methylated a-SiO2 representing SiOCH, with surface densities of 2.8 nm⁻² for Si-CH3 and 1.4 nm⁻² for OH, Si3H8 adsorbed, 10 Pa gas pressure, 1.45 nm² cell | transition-state theory on r2SCAN+rVV10 (remark: not checked against measurements; one patch of a glass that a learned potential made; the slab may have a lower form) | base-10 logarithm of the equilibrium fractional coverage of the intact adsorbate at 250 °C, without reactions: -8.8
bare W(110), Hf(NO3)4 adsorbed on a full inhibitor layer of acetic acid (bound by AcOH → C2H3O2* + ½ H2; 7.4 per nm²), 1.48 nm² cell, gas at 10 Pa | transition-state theory on rev-vdW-DF2//r2SCAN+rVV10 (remark: not checked against measurements; its electronic state is in doubt; the adsorbed precursor is ionized, so this holds only at about one per cell; with estimated vibrations) | base-10 logarithm of the equilibrium fractional coverage of the intact adsorbate at 250 °C, without reactions: -6.1